compound; symmetry; case; method; remark; result
protolytic equilibrium [Mg(C2O4)(H2O)4] ⇌ [Mg(C2O4)(OH)(H2O)3]⁻ + H⁺ in aqueous medium; -; ligand, in any protonation state: oxalate; ωB97M-V/C-PCM//B3LYP-D4 with no outer waters and a literature proton hydration energy; the same calculation in ωB97M-V/SMD missed its lab check; pKa (25 °C) 13.9
monoclinic HfO2 (-111) surface after fluorination (18.3 × 10¹⁴ F atoms/cm²); -; "Si atom (bonded to 3 H and Si; 2.2 Å above the adsorbate-free surface's top heavy atom) of intact adsorbed Si2H6, coverage 0.76 per nm²"; HSE06 ΔSCF on r2SCAN+rVV10 geometries; "not checked against measurements; the surface is metastable, as it has a lower form"; Si 2p3/2 XPS chemical shift referenced to the Si atom bonded to Si and 3 H in the free Si2H6 molecule -0.21 eV
ZrSiO4; I41/amd; P on Si's site next to P on Si's site, charge +1, spin 1/2, about Cs symmetry, nucleus: Zr with 8 O at 2.18 to 2.37 Å, with the most spin; DD-PBE0 on HSE06 geometries; this charge is never the stable one; spin-up minus spin-down electron count in the atom's Voronoi cell 0.728 electrons
α-Al2O3; R-3c, no. 167; substitutional cadmium impurity at the aluminum site (CdAl), charge 0, spin 1/2, about C1 symmetry, nucleus: O with 3 Al at 1.83 to 1.95 Å and 1 Cd at 2.23 Å, 2.67 Å from the atom with the most spin; DD-PBE0 on HSE06 geometries; -; "¹⁷O hyperfine coupling (Axx + Ayy + Azz)/3 -8.34 MHz; anisotropic ¹⁷O hyperfine coupling constant b (A∥ = a + 2b) -11.2 MHz; ¹⁷O quadrupole coupling constant 2.49 MHz; spin-up minus spin-down electron count in the atom's Voronoi cell 0.061 electrons"
third transition state in the aqueous cleavage of the Hf-O bond of Hf(OH)3-OY(OH)2(H2O) (a cluster model of doped or mixed HfO2) by HF with H3O⁺; -; "3 further explicit waters, etchant at 1 mol/L, its parts already together, a path on which the metal first binds the new group; at this point: Hf-O breaks"; B3LYP-D4/C-PCM; -; unsigned wavenumber of the imaginary mode 32 cm^-1
surface reaction Mo((CH3)3CN)2(N(CH3)2)2* -> Mo(CH3C(CH2)(CH3)N)((CH3)3CN)(N(CH3)2)2* + H* on CO/Mo(321) at 5.4 CO per nm²; -; 1.67 nm² cell; RPBE//rev-vdW-DF2; the reactant is unbound in this method, so this means little; transition-state energy relative to the adsorbed reactant 0.72 eV
neutral Lu atom interacting with a neutral Re atom in vacuum; -; lowest electronic state found, relative to the separate atoms; scalar-relativistic MP2; not checked against measurements; "interaction energy at a separation of 0.4 Å 10123.6 eV; interaction energy at a separation of 0.8 Å 757.9 eV; interaction energy at a separation of 0.9 Å 436.2 eV; interaction energy at a separation of 1 Å 255.7 eV"
the gas-phase ion-pair formation e⁻ + Hf(SiCl3)(NMe2)3 → Hf(NMe2)3⁺ + SiCl3⁻ + e⁻; -; -; r2SCAN-D4//ωB97X-D3(BJ); not checked against measurements; thermodynamic threshold (T = 0 K) 5.89 eV